* a Si dangling bond (backed by three Si) near the interface of SiO2 on Si0.75Ge0.25(001) strained to Si, 0.8 Å into the Si0.75Ge0.25 from interface 2, total charge 0, reaction: Si• + HF → Si-F + H: r²SCAN (remark: one path at one site in one model; the released atom ends up bonded, not free; not checked against measurements) EIS − E(DB⁰) − E(HF, gas) -0.13 eV, ΔETS vs. DB⁰ + HF(g) 0.90 eV, total-energy change from separated reactants to separated products 0.35 eV